Simulation summary

Within HSE06 on r2SCAN+rVV10 geometries, a free-standing (101) film of 8 cation layers cut from polar orthorhombic (Pca21) ZrO2 (polar axis c, at -1.5% biaxial strain, bare, faces named by its polarization as cut) (remark: not checked against measurements; the film left that phase as it relaxed, and what it became depends on the search) is found to have a surface excess energy per unit area, averaged over both sides and referenced to the equally strained crystal of 1.697 J/m2, an E − E_bulk(monoclinic P21/c, unstrained) of 555.1 meV per cation and an E_vac(P+ face) − E_vac(P− face) of 0.01 eV.
Within one-shot HSE06 on r2SCAN+rVV10 orbitals and geometries, a freestanding (111) membrane of 5 cation layers taken from the rhombohedral R3 polymorph of HfO₂ (indexed on a 5.1 × 5.1 × 5.1 Å cell, with 4 H2O taken up on each face per 44 Å² cell, faces named by its polarization as cut) (remark: not checked against measurements; the film left that phase as it relaxed, and what it became depends on the search) is found to have a surface excess energy per unit area relative to the parent crystal and gaseous H₂O at 0 K, averaged over both sides of -0.581 J/m2 and a ΔE vs. bulk m-phase (P21/c) and free H₂O at 0 K of 51.2 meV per cation.
a freestanding Hf₀.₅Zr₀.₅O₂ membrane with (011) faces and 8 cation layers, derived from the polar oIII polymorph (Pca2_1) (polar axis along c, alternating Hf/Zr layers, substitution of 2 Cl for one O, 1 per face per 37 Å² cell, face polarity labels taken from the as-cut slab) was studied in r2SCAN on r2SCAN+rVV10 geometries (remark: not checked against measurements; the film left that phase as it relaxed, and what it became depends on the search), where its area-normalized excess energy ΔE/2A (average of both faces, relative to the crystal and free HCl and H₂O at 0 K) equals 0.725 J/m2, its relative energy ΔE with the bulk m-phase (P21/c) and isolated HCl and H₂O at 0 K as reference states equals 266.6 meV per cation and its E_vac(P+ face) − E_vac(P− face) equals -0.08 eV.